Simulation summary

Compound  Symmetry  Case  Functional  Result
marcasite-type CoSe₂  -  -  r²SCAN  average self-force constant of Co 145 N/m; average self-force constant of Se 139 N/m
Hf3Ge  P42/n  at 600 K  r²SCAN  frequency below which phonons contribute 50% of κ_L 37 cm⁻¹; frequency below which phonons contribute 90% of κ_L 94 cm⁻¹